1. ordered CdS0.5Se0.5 [No. 129], (100)-oriented surface, d_slab = 8.0 Å: DFT-PBEsol E_vac − E_VBM 5.32 eV
2. theta-Al2O3 [C2/m], (001) surface, 11.0 Å film: BLYP E_vac − E_VBM 6.37 eV
3. 2H-zinc monoselenide, (10-10)-oriented surface, d_slab = 13.8 Å: DFT-PBEsol E_vac − E_VBM 5.65 eV; vs lab value: ZnSe (F-43m): ionisation energy = 6.7 eV (approximate)
4. Hg2 Mg1 S2 Se1 [No. 119], (100)-oriented surface, d_slab = 6.3 Å: DFT-PBEsol E_vac − E_VBM 5.45 eV
5. A-type scandium sesquioxide, (0001)-oriented surface, d_slab = 5.5 Å: DFT-PBE E_vac − E_VBM 7.04 eV
6. aluminium nitride (AlN), (10-10)-oriented surface, d_slab = 13.5 Å: DFT-PBEsol E_vac − E_VBM 5.72 eV; vs lab value: AlN (P63mc): ionisation energy = 9.5 eV (air-exposed epitaxial film, unchanged after sputter and anneal, synchrotron ARUPS)
7. SnGeTe2 [Cm], (010) surface, 8.6 Å film: DFT-PBEsol E_vac − E_VBM 4.51 eV
8. ordered PbS0.5Te0.5 [No. 12], (010)-oriented surface, d_slab = 17.6 Å: DFT-PBEsol E_vac − E_VBM 4.67 eV
9. wurtzite SiGe [P63mc], (10-10) surface, 6.8 Å film, hydrogen-capped: AM05 E_vac − E_VBM 4.42 eV
10. α-Sn [Fd-3m], (001) surface, 5.0 Å film, hydrogen-capped: DFT (LDA) E_vac − E_VBM 5.61 eV
11. Ag1 Li1 Te1 [No. 216], (110)-oriented surface, d_slab = 6.9 Å: HSE06@PBE E_vac − E_VBM 4.83 eV
12. HgI2-type zinc(II) chloride, freestanding sheet, 5 ML: PBE+D3(BJ) E_vac − E_VBM 7.66 eV